{"compound": "Co(CH2CHCH2)(CO) adsorbed on Co(0001)", "method": "rev-vdW-DF2", "shortest bond from adsorbate Co to surface Co [Å]": 2.23, "shortest bond from adsorbate C to surface Co [Å]": 1.91, "longest Co-C bond length within the adsorbate [Å]": 1.96, "longest C-C bond length within the adsorbate [Å]": 1.47, "C-O bond length within the adsorbate [Å]": 1.22}